HSE06 on HSE06+D3(BJ) geometries gives an S atom (bonded to 3 Mo at 2.39 Å; 3.1 Å from the defect's centre; 1.5 Å into the monolayer MoS2 from the interface) at an O dangling bond (backed by two Al) (charge -1; 1.1 Å into the amorphous Al2O3 from the interface) in a stack of amorphous Al2O3 film on a monolayer of MoS2 (remark: one small model of the interface; includes a wider rearrangement of the stack) a ground-state intrinsic atomic orbital (IAO) charge on the sulfur atom of -0.12 e.

HSE06 predicts that an added S atom (bonded to 2 Si at 2.08 to 2.42 Å with an angle of 64°; 0.2 Å into the amorphous SiO2 from the interface) at a Si dangling bond (backed by three Si, a model of the Pb1 centre) with added S (charge 0; spin moment 1 μB; 0.3 Å into the Si from the interface) in a stack of SiO2 on (001)-oriented Si (remark: one small model of the interface) has a ground-state intrinsic atomic orbital (IAO) charge on the sulfur atom of -0.36 e.